## CuCo2SiO5 (C2/m, No. 12)
r2SCAN+U results
shear modulus: 37 GPa
modulus of elasticity: 100 GPa